Q: What does PBEsol give for a single Fe atom adsorbed at the B step edge (triangular microfacet) of Pd(111) (remark: the adatom is metastable, as it's lower once it enters or rearranges the surface)?
A: The total-energy difference, adatom at the base of the step minus adatom on the terrace is -0.906 eV.

Task: estimate the r2SCAN+rVV10 result for an isolated Au adatom at a close-packed step edge of Nb(110) (remark: the program warned about an electronic state; the slab's magnetism may be an artefact).
Answer: total-energy difference, adatom at the base of the step minus adatom on the terrace -0.403 eV

Task: estimate the r2SCAN+rVV10 result for an isolated Co adatom at the A step of stepped Zr(0001) (square microfacet) (remark: functionals disagree on its spin; the slab's magnetism may be an artefact).
Answer: total-energy difference, adatom at the base of the step minus adatom on the terrace -0.992 eV

Q: What does PBEsol give for a single Sb adatom at a close-packed step of V(110)?
A: The total-energy difference, adatom at the base of the step minus adatom on the terrace is -0.881 eV.

Task: estimate the RPBE result for a single Al atom adsorbed at the B step edge (triangular microfacet) of Ag(111) (remark: the adatom is metastable, as it's lower once it enters or rearranges the surface).
Answer: total-energy difference, adatom at the base of the step minus adatom on the terrace -0.603 eV

Task: estimate the r2SCAN+rVV10 result for an isolated Sb adatom at the A step of stepped Rh(111) (square microfacet) (remark: the slab's magnetism may be an artefact).
Answer: total-energy difference, adatom at the base of the step minus adatom on the terrace -1.002 eV

Q: What does r2SCAN+rVV10 give for an isolated Ti adatom at a close-packed step edge of Ni(100)?
A: The total-energy difference, adatom at the base of the step minus adatom on the terrace is -0.441 eV.

Q: What does RPBE give for a single Bi atom adsorbed at the B step edge (triangular microfacet) of Ir(111)?
A: The total-energy difference, adatom at the base of the step minus adatom on the terrace is -0.457 eV.

Q: What does r2SCAN+rVV10 give for an isolated Mo adatom at the A step of stepped Pt(111) (square microfacet) (remark: the adatom is metastable, as it's lower once it enters or rearranges the surface; functionals disagree on its spin; the slab's magnetism may be an artefact)?
A: The total-energy difference, adatom at the base of the step minus adatom on the terrace is -1.513 eV.

Task: estimate the r2SCAN+rVV10 result for a single Ni atom adsorbed at the B step edge (triangular microfacet) of Al(111) (remark: the adatom is metastable, as it's lower once it enters or rearranges the surface).
Answer: total-energy difference, adatom at the base of the step minus adatom on the terrace -1.110 eV

Q: What does RPBE give for a single Sb adatom at a close-packed step of fcc Co(100)?
A: The total-energy difference, adatom at the base of the step minus adatom on the terrace is -0.271 eV.

Task: estimate the RPBE result for an isolated In adatom at the A step of stepped Cu(111) (square microfacet).
Answer: total-energy difference, adatom at the base of the step minus adatom on the terrace -0.394 eV